Relaxed structures from a DFT study of Pb on Si's site at the perfect screw dislocation in Si (Fd-3m)

They can include metastable forms and reference structures, such as a clean host or a free molecule. Learned potentials proposed many of the starting structures, and made any amorphous part.

The defect in the dipole's cell (PbSi575), relaxed in r2SCAN:
576
Lattice="20.3435 -18.8596 1.9249 19.8426 18.8596 -1.9245 0 0 15.3992" pbc="T T T"
Si 28.887 9.814 -0.956
Si 13.287 8.966 -0.688
Si 26.654 9.072 -0.733
Si 13.28 6.611 -0.624
Si 15.506 9.772 -0.551
Si 24.412 13.006 -0.574
Si 17.763 5.877 -0.459
Si 24.438 5.926 -0.531
Si 19.973 9.039 -0.492
Si 22.194 9.843 -0.534
Si 15.505 12.129 -0.518
Si 22.189 12.201 -0.483
Si 19.981 6.682 -0.449
Si 17.723 12.931 -0.443
Si 17.791 3.523 -0.319
Si 17.702 15.285 -0.312
Si 19.913 16.1 -0.29
Si 13.569 -0.451 0.049
Si 15.733 0.368 -0.028
Si 39.062 0.379 0.01
Si 19.852 18.45 -0.043
Si 5.597 0.439 0.081
Si 28.79 0.541 0.287
Si 24.665 -3.477 0.397
Si 13.502 -2.81 0.359
Si 5.487 2.783 0.359
Si 34.522 3.466 0.39
Si 26.881 -2.676 0.541
Si 32.304 2.646 0.512
Si 11.318 -3.702 0.643
Si 7.718 3.509 0.608
Si 11.305 -6.021 0.718
Si 7.713 5.884 0.705
Si 29.148 -6.669 0.84
Si 30.014 6.67 0.846
Si 30.017 9.029 0.92
Si 9.053 -6.687 1.043
Si 9.932 9.018 0.973
Si 9.928 6.654 1.051
Si 31.362 -5.9 1.186
Si 27.751 3.686 1.246
Si 27.762 6.004 1.171
Si 12.166 9.762 1.192
Si 25.544 9.846 1.24
Si 31.354 -3.525 1.282
Si 14.409 5.847 1.347
Si 25.545 12.21 1.301
Si 6.763 -2.666 1.379
Si 12.203 2.679 1.35
Si 16.632 6.645 1.44
Si 23.323 6.706 1.405
Si 16.627 9.001 1.39
Si 23.317 9.063 1.373
Si 18.847 9.805 1.433
Si 14.382 12.913 1.394
Si 4.546 -3.492 1.501
Si 33.585 -2.803 1.531
Si 25.565 2.796 1.53
Si 14.424 3.489 1.493
Si 21.104 5.903 1.483
Si 18.839 12.16 1.476
Si 21.056 12.964 1.466
Si 10.285 -0.549 1.602
Si 18.915 2.736 1.639
Si 21.127 3.547 1.616
Si 21.029 15.318 1.606
Si 33.474 -0.459 1.809
Si 25.5 0.437 1.84
Si 23.335 -0.38 1.918
Si 2.204 0.396 1.914
Si 12.403 0.356 1.883
Si 18.988 0.386 1.904
Si 35.699 0.357 1.909
Si 16.779 -0.427 1.955
Si 6.676 -0.341 2.028
Si 19.157 -16.129 2.181
Si 21.382 -15.342 2.222
Si 21.278 -3.54 2.21
Si 16.828 -2.778 2.187
Si 14.617 -3.586 2.291
Si 23.491 -2.721 2.256
Si 35.655 2.701 2.265
Si 4.364 3.571 2.287
Si 21.363 -12.998 2.356
Si 16.88 -12.223 2.377
Si 23.57 -12.15 2.405
Si 19.069 -6.658 2.367
Si 14.627 -5.941 2.422
Si 21.308 -5.896 2.353
Si 14.655 -13.028 2.464
Si 16.82 -9.862 2.453
Si 23.623 -9.787 2.471
Si 25.801 -6.622 2.518
Si 10.153 -2.773 2.51
Si 12.408 -9.09 2.623
Si 18.987 -8.986 2.556
Si 25.829 -8.98 2.6
Si 12.413 -6.742 2.631
Si 28.046 -3.49 2.586
Si 31.151 3.479 2.557
Si 28.036 -5.859 2.706
Si 8.813 2.868 2.655
Si 31.148 5.845 2.696
Si 28.804 0.561 2.808
Si 8.71 0.562 2.931
Si 28.888 9.828 2.9
Si 7.933 -5.869 3.035
Si 11.06 5.851 3.044
Si 32.511 -6.747 3.109
Si 28.904 2.866 3.086
Si 26.659 9.072 3.144
Si 7.946 -3.5 3.154
Si 30.252 -2.769 3.229
Si 11.061 3.484 3.183
Si 13.284 6.637 3.231
Si 26.66 6.715 3.158
Si 13.28 8.999 3.168
Si 24.438 5.932 3.329
Si 15.507 9.781 3.299
Si 22.191 9.836 3.312
Si 15.499 12.137 3.331
Si 24.41 12.992 3.265
Si 34.713 -3.591 3.449
Si 17.757 5.869 3.388
Si 19.977 6.676 3.397
Si 19.97 9.032 3.355
Si 22.187 12.192 3.363
Si 17.718 12.94 3.408
Si 3.397 -2.729 3.486
Si 15.563 2.701 3.474
Si 17.78 3.513 3.525
Si 24.455 3.578 3.455
Si 17.694 15.296 3.541
Si 36.926 -2.786 3.552
Si 22.245 2.769 3.563
Si 19.906 16.105 3.564
Si 26.769 -0.34 3.712
Si 3.246 -0.392 3.827
Si 36.875 -0.433 3.783
Si 15.603 0.36 3.829
Si 22.291 0.419 3.832
Si 39.082 0.382 3.834
Si 19.833 18.455 3.829
Si 13.379 -0.457 3.931
Si 20.102 -0.399 3.859
Si 5.407 0.433 3.9
Si 32.499 0.356 3.857
Si 22.505 -16.121 4.115
Si 18.03 -15.349 4.139
Si 17.942 -3.541 4.139
Si 20.162 -2.75 4.106
Si 30.381 -0.547 4.138
Si 24.638 -3.485 4.243
Si 13.487 -2.801 4.209
Si 5.475 2.793 4.212
Si 18.004 -12.992 4.28
Si 24.689 -12.933 4.336
Si 20.223 -12.182 4.266
Si 15.748 -6.721 4.336
Si 22.442 -6.654 4.303
Si 17.958 -5.887 4.277
Si 34.518 3.487 4.251
Si 13.534 -12.243 4.436
Si 20.218 -9.821 4.353
Si 15.716 -9.081 4.386
Si 22.445 -9.012 4.351
Si 24.665 -5.847 4.397
Si 26.858 -2.664 4.362
Si 32.297 2.68 4.39
Si 26.914 -12.151 4.509
Si 13.509 -9.889 4.515
Si 26.94 -9.795 4.535
Si 11.256 -3.525 4.458
Si 7.659 3.684 4.496
Si 11.262 -5.9 4.555
Si 7.672 6.003 4.571
Si 29.154 -6.683 4.697
Si 30.015 6.651 4.688
Si 29.161 -9.042 4.776
Si 9.942 9.025 4.829
Si 30.005 9.014 4.769
Si 9.048 -6.669 4.902
Si 9.925 6.667 4.897
Si 31.405 -6.019 5.021
Si 27.801 5.883 5.035
Si 31.415 -3.701 5.096
Si 27.809 3.509 5.132
Si 12.168 9.778 5.073
Si 25.527 9.87 5.087
Si 6.773 -2.699 5.198
Si 12.214 2.651 5.227
Si 14.409 5.835 5.193
Si 16.63 9 5.237
Si 23.31 9.065 5.224
Si 25.53 12.222 5.155
Si 4.554 -3.513 5.339
Si 14.432 3.473 5.345
Si 21.096 5.907 5.332
Si 16.633 6.641 5.29
Si 23.313 6.709 5.257
Si 18.851 9.804 5.28
Si 18.844 12.162 5.321
Si 14.385 12.914 5.254
Si 21.064 12.969 5.312
Si 33.599 -2.811 5.379
Si 25.578 2.786 5.381
Si 21.041 15.325 5.449
Si 8.691 0.531 5.451
Si 18.906 2.739 5.485
Si 21.117 3.553 5.463
Si 33.664 -0.453 5.69
Si 6.574 -0.374 5.732
Si 18.967 0.388 5.731
Si 25.689 0.442 5.658
Si 16.773 -0.42 5.763
Si 23.463 -0.373 5.76
Si 2.197 0.41 5.806
Si 35.83 0.361 5.767
Si 12.3 0.326 5.877
Si 19.166 -16.128 6.025
Si 21.379 -15.319 6.048
Si 16.815 -2.765 6.035
Si 14.61 -3.589 6.137
Si 21.288 -3.527 6.064
Si 23.505 -2.715 6.115
Si 35.676 2.701 6.106
Si 4.358 3.574 6.141
Si 21.354 -12.961 6.178
Si 16.88 -12.212 6.227
Si 19.09 -6.688 6.194
Si 21.311 -5.884 6.203
Si 14.658 -13.015 6.325
Si 23.572 -12.154 6.257
Si 16.871 -9.854 6.278
Si 23.568 -9.797 6.289
Si 19.096 -9.048 6.257
Si 14.624 -5.944 6.263
Si 25.797 -9.015 6.422
Si 12.402 -6.73 6.434
Si 25.789 -6.652 6.359
Si 28.01 -3.5 6.407
Si 8.824 2.754 6.362
Si 31.122 3.481 6.435
Si 12.387 -9.088 6.453
Si 28.014 -5.867 6.547
Si 10.162 -2.882 6.504
Si 31.132 5.85 6.554
Si 30.36 -0.579 6.658
Si 28.875 9.815 6.744
Si 10.266 -0.577 6.781
Si 7.915 -5.863 6.894
Si 30.258 -2.885 6.934
Si 11.045 5.846 6.887
Si 32.506 -6.726 7.008
Si 7.915 -3.498 7.033
Si 11.031 3.479 7.006
Si 26.65 6.723 6.96
Si 13.294 8.966 7.01
Si 26.646 9.071 6.967
Si 28.914 2.756 7.078
Si 13.282 6.611 7.075
Si 15.511 9.772 7.148
Si 24.411 13.007 7.126
Si 17.764 5.878 7.24
Si 24.436 5.925 7.169
Si 19.973 9.04 7.208
Si 22.194 9.844 7.166
Si 15.506 12.13 7.18
Si 22.188 12.202 7.216
Si 34.71 -3.592 7.304
Si 3.417 -2.728 7.322
Si 15.578 2.717 7.334
Si 24.449 3.571 7.299
Si 19.982 6.684 7.251
Si 17.724 12.932 7.256
Si 36.92 -2.784 7.413
Si 22.236 2.767 7.403
Si 17.791 3.525 7.38
Si 17.702 15.286 7.386
Si 19.913 16.1 7.408
Si 32.394 0.322 7.561
Si 22.287 0.414 7.634
Si 3.377 -0.387 7.673
Si 13.567 -0.447 7.749
Si 20.08 -0.4 7.684
Si 26.665 -0.372 7.705
Si 36.873 -0.435 7.681
Si 15.728 0.379 7.672
Si 39.063 0.384 7.708
Si 19.852 18.451 7.653
Si 5.598 0.44 7.779
Si 22.49 -16.094 7.962
Si 18.042 -15.34 7.983
Si 17.938 -3.557 7.973
Si 20.152 -2.75 7.95
Si 28.784 0.532 7.986
Si 18.013 -12.985 8.123
Si 20.232 -12.18 8.112
Si 22.438 -6.662 8.149
Si 17.962 -5.914 8.106
Si 24.645 -3.504 8.096
Si 13.498 -2.806 8.059
Si 5.489 2.785 8.057
Si 34.525 3.469 8.088
Si 24.689 -12.929 8.195
Si 20.224 -9.824 8.156
Si 15.744 -9.081 8.215
Si 22.445 -9.019 8.2
Si 15.742 -6.722 8.183
Si 24.661 -5.862 8.243
Si 26.866 -2.695 8.239
Si 32.306 2.647 8.21
Si 13.521 -12.23 8.288
Si 13.515 -9.866 8.349
Si 11.315 -3.7 8.344
Si 7.72 3.509 8.307
Si 26.905 -12.129 8.405
Si 26.911 -9.778 8.397
Si 11.3 -6.018 8.418
Si 7.713 5.883 8.402
Si 29.147 -6.67 8.54
Si 30.011 6.668 8.545
Si 29.149 -9.034 8.619
Si 30.007 9.028 8.616
Si 9.049 -6.686 8.744
Si 9.928 6.654 8.75
Si 9.94 9.017 8.666
Si 31.362 -5.901 8.886
Si 27.749 3.683 8.945
Si 27.76 6.002 8.871
Si 12.171 9.761 8.889
Si 25.542 9.848 8.941
Si 31.353 -3.527 8.981
Si 14.41 5.849 9.048
Si 25.543 12.212 9.002
Si 6.762 -2.665 9.078
Si 12.203 2.681 9.051
Si 16.633 6.646 9.14
Si 23.323 6.707 9.106
Si 16.629 9.002 9.091
Si 23.316 9.064 9.074
Si 18.848 9.806 9.133
Si 14.383 12.911 9.093
Si 4.545 -3.49 9.2
Si 33.584 -2.804 9.23
Si 25.564 2.793 9.229
Si 14.423 3.492 9.195
Si 21.104 5.904 9.183
Si 18.839 12.161 9.176
Si 21.057 12.966 9.165
Si 10.284 -0.548 9.303
Si 18.915 2.738 9.339
Si 21.127 3.548 9.316
Si 21.029 15.319 9.305
Si 33.474 -0.46 9.508
Si 25.499 0.435 9.539
Si 23.334 -0.381 9.617
Si 2.204 0.398 9.597
Si 12.402 0.357 9.584
Si 18.987 0.389 9.604
Si 35.699 0.357 9.608
Si 16.776 -0.417 9.65
Si 6.676 -0.34 9.727
Si 19.159 -16.124 9.878
Si 21.37 -15.31 9.901
Si 21.277 -3.537 9.908
Si 16.822 -2.766 9.877
Si 21.348 -12.953 10.033
Si 19.085 -6.695 10.036
Si 21.305 -5.892 10.047
Si 14.615 -3.584 9.988
Si 23.488 -2.723 9.955
Si 35.655 2.701 9.963
Si 4.363 3.573 9.983
Si 16.878 -12.22 10.07
Si 23.566 -12.147 10.109
Si 16.868 -9.862 10.12
Si 23.568 -9.789 10.143
Si 19.092 -9.055 10.057
Si 14.624 -5.94 10.117
Si 14.655 -13.027 10.162
Si 25.793 -6.627 10.214
Si 10.152 -2.772 10.211
Si 12.393 -9.09 10.314
Si 25.791 -8.982 10.278
Si 12.41 -6.741 10.328
Si 28.04 -3.495 10.284
Si 31.151 3.478 10.255
Si 28.03 -5.863 10.403
Si 8.813 2.869 10.355
Si 31.149 5.843 10.394
Si 28.802 0.56 10.507
Si 8.709 0.563 10.631
Si 28.888 9.828 10.6
Si 7.932 -5.867 10.736
Si 11.06 5.851 10.743
Si 32.512 -6.748 10.808
Si 28.904 2.865 10.784
Si 26.66 9.072 10.845
Si 7.945 -3.498 10.854
Si 30.248 -2.772 10.927
Si 11.061 3.485 10.883
Si 13.284 6.638 10.932
Si 26.661 6.715 10.857
Si 13.281 8.999 10.867
Si 24.438 5.931 11.028
Si 15.507 9.781 10.999
Si 22.191 9.837 11.014
Si 15.499 12.137 11.031
Si 24.408 12.996 10.965
Si 34.713 -3.594 11.147
Si 17.757 5.87 11.088
Si 19.977 6.676 11.097
Si 19.971 9.032 11.056
Si 22.187 12.194 11.064
Si 17.718 12.939 11.108
Si 3.396 -2.723 11.183
Si 15.563 2.702 11.175
Si 17.78 3.514 11.226
Si 24.455 3.577 11.154
Si 17.694 15.295 11.241
Si 36.925 -2.79 11.251
Si 22.245 2.769 11.262
Si 19.905 16.105 11.264
Si 26.768 -0.34 11.411
Si 3.243 -0.383 11.52
Si 36.874 -0.438 11.481
Si 15.604 0.36 11.53
Si 22.291 0.419 11.53
Si 39.081 0.377 11.532
Si 19.832 18.455 11.529
Si 13.379 -0.456 11.631
Si 20.102 -0.399 11.558
Si 5.407 0.435 11.598
Si 32.498 0.353 11.556
Si 22.505 -16.119 11.785
Si 18.031 -15.35 11.837
Si 17.941 -3.542 11.812
Si 20.162 -2.75 11.803
Si 30.379 -0.549 11.836
Si 17.957 -5.887 11.936
Si 24.637 -3.485 11.942
Si 13.487 -2.801 11.908
Si 5.474 2.793 11.909
Si 18.004 -12.993 11.972
Si 24.689 -12.931 12.036
Si 20.223 -12.183 11.967
Si 20.218 -9.821 11.963
Si 15.718 -9.083 12.044
Si 15.748 -6.723 12.028
Si 22.441 -6.654 11.996
Si 34.518 3.483 11.95
Si 13.535 -12.245 12.133
Si 22.443 -9.012 12.053
Si 24.664 -5.847 12.095
Si 26.857 -2.665 12.061
Si 32.296 2.678 12.088
Si 26.915 -12.149 12.205
Si 13.51 -9.891 12.188
Si 26.941 -9.794 12.205
Si 11.256 -3.525 12.158
Si 7.658 3.686 12.194
Si 11.262 -5.9 12.254
Si 7.672 6.005 12.269
Si 29.152 -6.684 12.392
Si 30.018 6.651 12.387
Si 29.161 -9.042 12.459
Si 9.937 9.026 12.522
Si 30.015 9.014 12.464
Si 9.048 -6.668 12.601
Si 9.925 6.668 12.596
Si 31.403 -6.023 12.719
Si 27.803 5.884 12.734
Si 31.411 -3.705 12.793
Si 27.812 3.51 12.83
Si 12.164 9.778 12.769
Si 25.529 9.871 12.788
Si 6.772 -2.697 12.899
Si 12.213 2.651 12.928
Si 14.409 5.834 12.894
Si 16.628 9 12.939
Si 23.312 9.065 12.924
Si 25.53 12.224 12.854
Si 4.552 -3.507 13.038
Si 14.432 3.472 13.047
Si 21.096 5.906 13.032
Si 16.632 6.641 12.99
Si 23.314 6.709 12.957
Si 18.85 9.804 12.981
Si 18.843 12.161 13.022
Si 14.384 12.912 12.954
Si 21.063 12.969 13.013
Si 33.595 -2.82 13.077
Si 25.58 2.788 13.08
Si 8.69 0.532 13.152
Si 18.906 2.737 13.184
Si 21.118 3.552 13.163
Si 21.04 15.326 13.15
Si 33.657 -0.466 13.388
Si 6.572 -0.373 13.432
Si 18.967 0.386 13.43
Si 25.69 0.445 13.357
Si 16.776 -0.43 13.459
Si 23.465 -0.37 13.458
Si 35.82 0.341 13.465
Si 2.198 0.407 13.506
Si 12.3 0.325 13.577
Si 19.164 -16.134 13.722
Si 21.39 -15.354 13.726
Si 16.822 -2.78 13.726
Si 18.993 -8.975 13.759
Si 14.612 -3.591 13.833
Si 21.291 -3.528 13.763
Si 23.509 -2.711 13.814
Si 35.657 2.674 13.806
Si 4.359 3.57 13.84
Si 21.371 -13.01 13.851
Si 16.885 -12.214 13.921
Si 16.831 -9.853 13.947
Si 19.074 -6.645 13.862
Si 21.316 -5.885 13.898
Si 14.661 -13.017 14.023
Si 23.576 -12.156 13.962
Si 23.617 -9.795 13.966
Si 14.626 -5.946 13.958
Si 12.401 -9.09 14.143
Si 25.832 -9.014 14.102
Si 12.404 -6.732 14.13
Si 25.793 -6.648 14.057
Si 28.012 -3.497 14.106
Si 8.822 2.755 14.061
Si 31.126 3.483 14.134
Si 28.017 -5.864 14.244
Si 10.163 -2.882 14.204
Si 31.136 5.852 14.253
Si 30.36 -0.578 14.357
Si 10.266 -0.577 14.481
Si 7.916 -5.863 14.594
Si 30.26 -2.884 14.633
Si 11.043 5.847 14.586
Si 32.505 -6.727 14.707
Si 7.916 -3.498 14.733
Si 11.029 3.479 14.705
Si 26.652 6.724 14.659
Si 28.919 2.762 14.777
Si 34.709 -3.595 15.004
Si 3.416 -2.726 15.025
Si 15.58 2.709 15.033
Si 24.45 3.571 14.998
Si 36.919 -2.788 15.113
Si 22.238 2.767 15.103
Si 32.394 0.321 15.261
Si 22.288 0.414 15.334
Si 3.374 -0.384 15.38
Si 20.081 -0.403 15.384
Si 26.672 -0.358 15.404
Si 36.872 -0.439 15.382
Si 22.492 -16.1 15.662
Si 18.018 -15.376 15.682
Si 17.94 -3.562 15.674
Si 20.154 -2.754 15.65
Si 17.983 -13.034 15.822
Si 20.233 -12.403 15.805
Si 17.959 -5.919 15.807
Si 24.696 -12.933 15.895
Pb 20.23 -9.823 15.856
Si 15.747 -9.076 15.914
Si 22.659 -8.942 15.907
Si 15.739 -6.72 15.883
Si 22.475 -6.616 15.851
Si 24.689 -5.825 15.943
Si 13.526 -12.23 15.987
Si 13.521 -9.865 16.047
Si 26.909 -12.128 16.105
Si 26.919 -9.777 16.097
Si 29.152 -9.033 16.318
